According to DFT-r2SCAN, tetragonal silver lanthanum double molybdate in I-4 (300 K) has a lattice thermal conductivity (kL) of 1.7 W/(m·K), an isotopically pure lattice thermal conductivity of 1.7 W/(m·K), a κL at 100 nm grain size of 1.5 W/(m·K), a phonon thermal diffusivity Dph of 0.73 mm²/s, a volumetric specific heat at constant volume of 2.30 MJ/(m³ K) and an anharmonic linewidth/frequency (heat-capacity-weighted, %) of 3.4.
At the r²SCAN+U level, rhombohedral nickel fluosilicate in R-3 (300 K) shows a lattice thermal conductivity along the a axis of 8.4 W/(m·K), a b-axis lattice thermal conductivity of 8.4 W/(m·K) and a κph ∥ c of 11 W/(m·K).
At the DFT-r2SCAN level, rhombohedral MgPbO3 in R3c (600 K) shows a lattice thermal conductivity (kL) of 4.7 W/(m·K), an isotopically pure lattice thermal conductivity of 4.8 W/(m·K), a κL at 100 nm grain size of 3.3 W/(m·K), a phonon thermal diffusivity Dph of 1.5 mm²/s, a volumetric specific heat at constant volume of 3.22 MJ/(m³ K) and an anharmonic linewidth/frequency (heat-capacity-weighted, %) of 3.2.
According to r²SCAN+rVV10, InSbS4 in P2/m (at 300 K) has a lattice thermal conductivity along the a axis of 10 W/(m·K), a b-axis lattice thermal conductivity of 12 W/(m·K) and a κph ∥ c of 1.9 W/(m·K).
At the r²SCAN+rVV10 level, monoclinic UBaTe4 in C2/m (600 K) (remark: metallic, and in good metals electrons carry most of the heat; the lattice part leaves out scattering by electrons, so may be too high) shows a lattice thermal conductivity (kL) of 0.66 W/(m·K), an isotopically pure lattice thermal conductivity of 0.66 W/(m·K), a κL at 100 nm grain size of 0.58 W/(m·K), a phonon thermal diffusivity Dph of 0.55 mm²/s, a volumetric specific heat at constant volume of 1.19 MJ/(m³ K) and an anharmonic linewidth/frequency (heat-capacity-weighted, %) of 4.5.
At the DFT-r2SCAN level, Zn2SnSiN4 in Pmn21 (at 300 K) shows a lattice thermal conductivity along the a axis of 40 W/(m·K), a b-axis lattice thermal conductivity of 32 W/(m·K) and a κph ∥ c of 41 W/(m·K).
According to DFT-r2SCAN, tetragonal Mn2CaSr3O5S2 in I-4m2 (300 K) has a lattice thermal conductivity along the a axis of 5.2 W/(m·K), a b-axis lattice thermal conductivity of 5.2 W/(m·K) and a κph ∥ c of 1.8 W/(m·K).
According to r²SCAN+rVV10, orthorhombic FeBa2SbS5 in Pnma (600 K) has a lattice thermal conductivity along the a axis of 0.83 W/(m·K), a b-axis lattice thermal conductivity of 0.89 W/(m·K) and a κph ∥ c of 0.81 W/(m·K).